Simulation summary

| Crystal | Symmetry | System | Method | E_vac − EF [eV] |
|---|---|---|---|---|
| (103)-oriented La₅Bi₄Se surface | Immm, orthorhombic | - | r²SCAN+rVV10 | 3.4 |
| (111)-oriented Nb₄CrSi₃ surface | I4/mcm, tetragonal | - | r²SCAN | 4.2 |
| (101)-oriented Y₄Ga₂O surface | I4/mmm, tetragonal | - | r²SCAN | 2.6 |
| MnP-type VAs | Pnma | (210) surface | r²SCAN | 4.6 |